- cleavage of fluorine from surface-bound AlCl2F, with AlCl2 and F both staying adsorbed, on Ni2Al3(10-11) terminated by aluminum: rev-vdW-DF2 (remark: this method puts whole depositions too far uphill) reaction energy (each species adsorbed separately) 0.32 eV
- H-terminated InN(000-1) apart from the reaction site, reaction CH3* + H* → CH4(g) (recombinative desorption) at two neighbouring top atoms (N-CH3 and N-H), H-covered to 0.75 monolayer, 1.30 nm² periodic surface cell: RPBE//r²SCAN+rVV10 (remark: not checked against measurements) reaction energy (to the separated products) 3.09 eV
- otherwise unpassivated InP(110) surface, reaction C2H5* + H* → C2H6(g) (recombinative desorption) at two top atoms that face each other across a trough (In-C2H5 and P-H), cell cross-section 1.47 nm² parallel to the surface: rev-vdW-DF2//r²SCAN+rVV10 (remark: not checked against measurements) reaction energy (to the separated products) -0.51 eV, reaction energy (to the adsorbed products, before desorption) -0.73 eV, desorption energy of the gaseous product 0.23 eV
- reaction Ni(CH2CHCH2)* → Ni* + CH2CHCH2* on Si-terminated NiSi2(111) precovered with 15.6 Ni per nm², 1.15 nm² of surface per periodic cell: RPBE//rev-vdW-DF2 (remark: this method puts whole depositions too far uphill) reaction energy (each species adsorbed separately) 0.74 eV
- CH2CH(ads) → CH2(ads) + CH(ads) on Al-terminated ZrAl3-type ZrAl3(110): optB88-vdW//rev-vdW-DF2 (remark: not checked against measurements) reaction energy (each species adsorbed separately) -0.53 eV
- NH2/H-terminated AlN(10-10), with one NH2 per surface Al and one H per surface N, reaction N-H* + N-Ga(NH2)2* → (N)2Ga(NH2)* + NH3 (condensation; following N-H* + GaMe3 → N-GaMe2* + CH4 and then N-GaMe2* + NH3 → N-GaMe(NH2)* + CH4 and then N-GaMe(NH2)* + NH3 → N-Ga(NH2)2* + CH4; the grafted Ga is bonded to one N and one NH2 of the surface), cell cross-section 0.93 nm² parallel to the surface: ωB97M-V//r²SCAN+rVV10 (remark: not checked against measurements) reaction energy (to the separated products) 1.96 eV, reaction energy (to the separated products, at the best site found) 1.58 eV, reaction energy (to the adsorbed products, before desorption) 0.49 eV, desorption energy of the gaseous product 1.47 eV
- the reaction Al(CH3)3* → Al(CH3)2* + CH3* on Al-terminated θ-CuAl2(001) precovered with 2.2 hfac per nm², 1.83 nm² cell, hfac: hexafluoroacetylacetonate: rev-vdW-DF2 (remark: this method puts whole depositions too far uphill; the layer rearranges into a lower form than its reference; the surface itself rearranges; the layer has a lower arrangement that the search missed; the search may have missed a lower arrangement of the layer) reaction energy (each species adsorbed separately) -0.46 eV
- bare β-Si3N4(0001), reaction SiCl3* → SiCl2* + Cl* (further dissociation; following Si2Cl6 → SiCl3* + SiCl3*; the grafted Si is bonded to one N of the surface; SiCl3 = trichlorosilyl), cell cross-section 1.50 nm² parallel to the surface: rev-vdW-DF2//r²SCAN+rVV10 (remark: not checked against measurements; the starting surface has a lower form) reaction energy (to the product, at the best site found) -0.69 eV
- amorphous Hf2Si2O5N2, reaction Hf-N + H2 → Hf-H + H-N of one molecule with one Hf-N bond, at one 2.05 Å bond picked for a low product, with the attacked Hf bonded to 3 N and 3 O, and the leaving N to 1 Si and 2 Hf at angles of 116° and 130° to the bond: r²SCAN+rVV10 (remark: this method missed its lab check on reaction energies; a learned potential made the glass; other bonds change too; the search is unsure in glasses with a metal; the attacked bond doesn't fully break) reaction energy (from the free gas and the empty glass, negative if favourable) -0.50 eV
- vitreous As2Se3, reaction Se-Se + HCl → Se-Cl + H-Se of one molecule with one Se-Se bond, on average for 2 bonds taken as representative: r²SCAN+rVV10 (remark: this method missed its lab check on reaction energies; a learned potential made the glass; many such bonds gave no path; includes a settling of the glass itself; at some sites it includes a settling of the glass itself) reaction energy (from the free gas and the empty glass, negative if favourable) 0.63 eV
- fluorinated m-HfO2(-111) with 18.3 F/nm², ligand transfer F* + SiH4 → H* + SiH3F, which hands H to a top Hf atom (originally bonded to 5 F and 3 O), simulation cell with a 1.31 nm² cross-section parallel to the surface: rev-vdW-DF2//r²SCAN+rVV10 (remark: not checked against measurements; the product has a lower form; the starting site has a lower form; the surface is metastable, as it has a lower form) reaction energy (from the separated reactants to the separated products) 1.06 eV, desorption energy of the gaseous product 0.23 eV
- decomposition of chemisorbed or physisorbed CH3CH(CH2)CH3 to surface-bound CH3C(CH2)CH3 and H on Al/Ru-terminated RuAl(110): RPBE//rev-vdW-DF2 (remark: not checked against measurements) reaction energy (each species adsorbed separately) -0.34 eV
- decomposition of chemisorbed or physisorbed Ti(CH3)Cl3 to surface-bound Ti(CH3)Cl2 and Cl on Si/Ti-terminated Ti5Si3(0001): optB88-vdW//rev-vdW-DF2 (remark: this method puts whole depositions too far uphill; the program warned about an electronic state) reaction energy (each species adsorbed separately) -1.83 eV
- elementary step Si3H8* → SiH3SiHSiH3* + H* on CoSi(100) (Co/Si termination, CO precoverage 3.4 nm⁻²), 1.17 nm² of surface per periodic cell: RPBE//rev-vdW-DF2 (remark: not checked against measurements; it may split as it lands; an adsorbate has partly split) reaction energy (each species adsorbed separately) -0.91 eV
- α-Al2O3(0001), hydroxylated, 15.3 bridging OH groups/nm², reaction O-AlBr2* + H2O → O-AlBr(OH)* + HBr (co-reactant's ligand exchange; following O-H* + AlBr3 → O-AlBr2* + HBr; the grafted Al is bonded to one O and two OH of the surface), cell cross-section 1.37 nm² parallel to the surface: ωB97M-V//r²SCAN+rVV10 (remark: not checked against measurements; other bonds change too) reaction energy (from the separated reactants to the separated products) 0.22 eV, reaction energy (from the separated reactants to the adsorbed products, before desorption) -0.36 eV, desorption energy of the gaseous product 0.58 eV
- Ge(001)-(2×1) with all other surface sites capped by Cl, reaction CH3* + H* → CH4(g) (recombinative desorption) at the two atoms of one dimer (Ge-CH3 and Ge-H), cell cross-section 2.56 nm² parallel to the surface: HSE06-D3(BJ)//r²SCAN+rVV10 (remark: not checked against measurements) reaction energy (to the separated products) 1.14 eV, reaction energy (to the adsorbed products, before desorption) 0.83 eV, desorption energy of the gaseous product 0.31 eV